Computed values

| compound | symmetry | method | result |
|---|---|---|---|
| monoclinic Sc2PtGe | P21/m | r²SCAN | EFG tensor eigenvalue Vzz for Ge 5.23 ×10²¹ V/m²; Ge quadrupolar asymmetry parameter ηQ 0.63; absolute value of eQV_zz/h at the germanium nucleus 24.8 MHz; highest NQR transition frequency for Ge 4.00 MHz |
| hexagonal Zr3Co2Zn3 | P-62m | r²SCAN | EFG tensor eigenvalue Vzz for Zr 7.63 ×10²¹ V/m²; Zr quadrupolar asymmetry parameter ηQ 0.36; absolute value of eQV_zz/h at the zirconium nucleus 32.5 MHz; highest NQR transition frequency for Zr 9.51 MHz; EFG tensor eigenvalue Vzz for Co 7.32 ×10²¹ V/m²; Co quadrupolar asymmetry parameter ηQ 0.00 |
| monoclinic MgHf2Zr3N6 | C2/m | r²SCAN | EFG tensor eigenvalue Vzz for Mg -0.21 ×10²¹ V/m²; Mg quadrupolar asymmetry parameter ηQ 0.06; absolute value of eQV_zz/h at the magnesium nucleus 0.995 MHz; highest NQR transition frequency for Mg 0.298 MHz; EFG tensor eigenvalue Vzz for Hf 3.03 ×10²¹ V/m²; Hf quadrupolar asymmetry parameter ηQ 0.51 |
| orthorhombic Sm2ZrS5 | Pnma | r²SCAN | EFG tensor eigenvalue Vzz for Zr -4.87 ×10²¹ V/m²; Zr quadrupolar asymmetry parameter ηQ 0.84; absolute value of eQV_zz/h at the zirconium nucleus 20.7 MHz; highest NQR transition frequency for Zr 5.62 MHz |
| tetragonal ThCu4Al8 | I4/mmm | r²SCAN | EFG tensor eigenvalue Vzz for Th 5.14 ×10²¹ V/m²; Th quadrupolar asymmetry parameter ηQ 0.00; absolute value of eQV_zz/h at the thorium nucleus 387 MHz; highest NQR transition frequency for Th 116 MHz; EFG tensor eigenvalue Vzz for Cu -2.08 ×10²¹ V/m²; Cu quadrupolar asymmetry parameter ηQ 0.76 |
| tetragonal Sc8Al | I4/mmm | r²SCAN | EFG tensor eigenvalue Vzz for Al -0.93 ×10²¹ V/m²; Al quadrupolar asymmetry parameter ηQ 0.00; absolute value of eQV_zz/h at the aluminum nucleus 3.29 MHz; highest NQR transition frequency for Al 0.987 MHz |
| BaYCuTe3 | Cmcm | r2SCAN+rVV10 | EFG tensor eigenvalue Vzz for Ba -2.25 ×10²¹ V/m²; Ba quadrupolar asymmetry parameter ηQ 0.73; absolute value of eQV_zz/h at the barium nucleus 12.9 MHz; highest NQR transition frequency for Ba 6.99 MHz; EFG tensor eigenvalue Vzz for Y -0.87 ×10²¹ V/m²; Y quadrupolar asymmetry parameter ηQ 0.44 |
| orthorhombic Pd2PtB | Pmmn | r²SCAN | EFG tensor eigenvalue Vzz for Pd 0.96 ×10²¹ V/m²; Pd quadrupolar asymmetry parameter ηQ 0.97; absolute value of eQV_zz/h at the palladium nucleus 15.3 MHz; highest NQR transition frequency for Pd 4.06 MHz; EFG tensor eigenvalue Vzz for B 0.54 ×10²¹ V/m²; B quadrupolar asymmetry parameter ηQ 0.41 |
| cubic AuTi4S8 | F-43m | r²SCAN | EFG tensor eigenvalue Vzz for Au 0.00 ×10²¹ V/m²; EFG tensor eigenvalue Vzz for Ti 0.97 ×10²¹ V/m²; Ti quadrupolar asymmetry parameter ηQ 0.00; absolute value of eQV_zz/h at the titanium nucleus 5.80 MHz; highest NQR transition frequency for Ti 1.24 MHz |
| orthorhombic Y7Co2S2 | Imm2 | r²SCAN | EFG tensor eigenvalue Vzz for Co 5.32 ×10²¹ V/m²; Co quadrupolar asymmetry parameter ηQ 0.34; absolute value of eQV_zz/h at the cobalt nucleus 54.0 MHz; highest NQR transition frequency for Co 11.4 MHz |
| monoclinic C12H12Br2CdN2 | C2/c | r2SCAN+rVV10 | EFG tensor eigenvalue Vzz for Br -13.8 ×10²¹ V/m²; Br quadrupolar asymmetry parameter ηQ 0.62; absolute value of eQV_zz/h at the bromine nucleus 103 MHz; highest NQR transition frequency for Br 54.6 MHz |
| cubic Ra2InNbO6 | Fm-3m | r²SCAN | EFG tensor eigenvalue Vzz for Ra 0.00 ×10²¹ V/m²; EFG tensor eigenvalue Vzz for In 0.00 ×10²¹ V/m²; EFG tensor eigenvalue Vzz for Nb 0.00 ×10²¹ V/m²; EFG tensor eigenvalue Vzz for O 4.30 ×10²¹ V/m²; O quadrupolar asymmetry parameter ηQ 0.00; absolute value of eQV_zz/h at the oxygen nucleus 2.66 MHz |